Calculated properties

Task: estimate the DFT-r2SCAN result for La2VZnN [P4/mmm].
Answer: magnetic moment per atom 0.0 μ_B/atom

Task: estimate the DFT-r2SCAN result for MgVN2 [P2/c].
Answer: magnetic moment per atom 0.0 μ_B/atom

Task: estimate the r2SCAN+rVV10 result for In10RhS10 [Pbam].
Answer: magnetic moment per atom 0.0 μ_B/atom

Q: What does r2SCAN+U+rVV10 give for CoU2F10·8H2O [P2_1/c]?
A: The magnetic moment per atom is 0.1 μ_B/atom.

Task: estimate the DFT-r2SCAN result for LaCrAsO [P4/nmm].
Answer: magnetic moment per atom 0.0 μ_B/atom

Task: estimate the DFT-r2SCAN result for RbPuV2O8 [C2/m].
Answer: magnetic moment per atom 0.2 μ_B/atom

Q: What does DFT-r2SCAN give for Rb2BrF6 [C2/m]?
A: The magnetic moment per atom is 0.0 μ_B/atom.

Q: What does r2SCAN+U give for TlAlVF6 [Imma]?
A: The magnetic moment per atom is 0.0 μ_B/atom.

Q: What does r2SCAN+rVV10 give for CsNiP [P-1]?
A: The magnetic moment per atom is 0.1 μ_B/atom.

Task: estimate the DFT-r2SCAN result for Na2Li2NpO4 [C2/m].
Answer: magnetic moment per atom 0.0 μ_B/atom

Task: estimate the r2SCAN+U result for Na4FeIn3O8 [R-3m].
Answer: magnetic moment per atom 0.0 μ_B/atom

Task: estimate the DFT-r2SCAN result for Sc6CoRu5 [Immm].
Answer: magnetic moment per atom 0.0 μ_B/atom